WMoO6 in R3m, -1.5% biaxial strain in the (0001) plane; HSE06+BSE; binding energy of the lowest direct exciton: 0.550 eV; refractive index at 589 nm with excitons: 2.436
tetragonal Li1 Na1 O4 W1 in I-4, No. 82; G0W0+BSE; binding energy of the lowest direct exciton: 3.271 eV; energy of the lowest bright exciton: 5.220 eV; refractive index at 589 nm with excitons: 1.642
orthorhombic Al2TiO5 (dialuminium titanium pentaoxide) in Pnnm, No. 58, at 20 GPa; HSE06+BSE; binding energy of the lowest direct exciton: 1.172 eV; energy of the lowest bright exciton: 4.790 eV; refractive index at 589 nm with excitons: 1.908; vs experiment: Al2TiO5 (Cmcm) at ambient pressure: refractive index = 2.06 (at 589 nm, greatest principal value)
trigonal Ba1 F6 Mn2 in P-31m, No. 162; HSE06+BSE; binding energy of the lowest direct exciton: 1.655 eV; refractive index at 589 nm with excitons: 1.470
C8H9NTe in P-1; G0W0+BSE; binding energy of the lowest direct exciton: 1.437 eV
tetragonal Ba1 Ca1 O6 Zr2 in P4/mmm, No. 123; G0W0+BSE; binding energy of the lowest direct exciton: 0.601 eV; refractive index at 589 nm with excitons: 2.086
tetragonal F1 H5 Rb2 Sn1 in I4mm, No. 107, +2.25% uniaxial strain along [100], other dimensions held; HSE06+BSE; binding energy of the lowest direct exciton: 0.947 eV
Si2CN4 in Aea2, -3% biaxial strain in the (010) plane; HSE06+BSE; binding energy of the lowest direct exciton: 1.241 eV; refractive index at 589 nm with excitons: 1.883